Computed values

HSE06 run on monoclinic HfO2 in P21/c, Mg on Hf's site next to interstitial Li, charge 0, spin 1/2, about C1 symmetry, nucleus: Hf with 7 O at 2.08 to 2.25 Å, 2.25 Å from the atom with the most spin (remark: this charge is never the stable one; the isotropic part lacks core polarization) finished: smallest-magnitude principal value of the ¹⁷⁷Hf hyperfine tensor = -13.2 MHz, intermediate-magnitude principal value of the ¹⁷⁷Hf hyperfine tensor = -14.1 MHz, principal component of A(¹⁷⁷Hf) with the largest absolute value = -15.7 MHz
HSE06 run on HfZrO4 in Pc, Mn on Hf's site, polar orthorhombic phase, Hf and Zr in alternate (001) planes, charge 0, spin 3/2, about C1 symmetry, nucleus: Hf with 7 O at 2.02 to 2.37 Å, 3.43 Å from the atom with the most spin (remark: hardly checked against measurements for such a metal; the isotropic part lacks core polarization) finished: smallest-magnitude principal value of the ¹⁷⁷Hf hyperfine tensor = 1.71 MHz, intermediate-magnitude principal value of the ¹⁷⁷Hf hyperfine tensor = 1.89 MHz, principal component of A(¹⁷⁷Hf) with the largest absolute value = 2.49 MHz